DFT results

DFT-r2SCAN predicts that ordered Mg₀.₂₅Cd₀.₅Zn₀.₂₅O (space group Amm2) has a lowest Γ-point phonon frequency excluding acoustic modes (imaginary reported as negative) of 54.81 cm-1, a Tr(κ_L)/3 at 300 K of 15.71 W/(m K) and an isotopically pure lattice thermal conductivity κ_pure at 300 K, averaged over x, y and z of 16.51 W/(m K).
DFT-PBEsol predicts that TaMo₅Rh₂ (space group P4̄m2) has a lowest Γ-point phonon frequency excluding acoustic modes (imaginary reported as negative) of 78.14 cm-1.
DFT-r2SCAN gives ordered GaAs₀.₅Sb₀.₅ (space group P3m1) a lowest Γ-point phonon frequency excluding acoustic modes (imaginary reported as negative) of 40.23 cm-1.
DFT-r2SCAN gives CoPt5Fe2 (space group I4/mmm) a lowest Γ-point phonon frequency excluding acoustic modes (imaginary reported as negative) of 58.12 cm-1.
DFT-HSE06 gives ScSbSe (space group P4/nmm) a lowest Γ-point phonon frequency excluding acoustic modes (imaginary reported as negative) of 48.70 cm-1.
HISS predicts that V2Mn (space group I4/mmm) (-1.5% biaxial strain in the (110) plane) has a lowest Γ-point phonon frequency excluding acoustic modes (imaginary reported as negative) of 266.0 cm-1.
DFT-PBEsol predicts that GePtO₄ (space group Cmmm) has a lowest Γ-point phonon frequency excluding acoustic modes (imaginary reported as negative) of -87.74 cm-1.
PET-OMat-S (machine-learned potential) gives Ta₃W₂ (space group I4/mmm) a lowest Γ-point phonon frequency excluding acoustic modes (imaginary reported as negative) of 73.14 cm-1.
DFT-PBEsol predicts that InS (space group Pnnm) (-1% biaxial strain in the (100) plane) has a lowest Γ-point phonon frequency excluding acoustic modes (imaginary reported as negative) of 39.65 cm-1, a mean electronic dielectric constant ε_∞ of 10.22 and a static refractive index n(0) averaged over directions of 3.197.
DFT-r2SCAN gives Sc₆InGa₂S₃ (space group C2/m) a lowest Γ-point phonon frequency excluding acoustic modes (imaginary reported as negative) of 50.63 cm-1.
DFT-HSE06 gives Rb₂NaZnF₆ (space group Fm3̄m) a lowest Γ-point phonon frequency excluding acoustic modes (imaginary reported as negative) of -264.2 cm-1.
DFT-PBEsol gives Nb₃RuMo₄ (space group P4/mmm) a lowest Γ-point phonon frequency excluding acoustic modes (imaginary reported as negative) of 68.08 cm-1.